First-principles data

Compound & Space group & Method & ⟨d⟩ from the Hf site to its 6 NNs [Å] \\
\hline
ordered Zr$_{0.5}$Hf$_{0.5}$Se$_2$ & C2/m & r2SCAN+rVV10 & 2.670 \\
BaHfAs2O8 & C2/m & HSE06 & 2.069 \\
HfPt$_2$S$_6$ & C2/m & r2SCAN+D3(BJ) & 2.536 \\
ordered Sn$_{0.5}$Si$_{0.5}$HfO$_4$ & C2/m & r²SCAN & 2.064 \\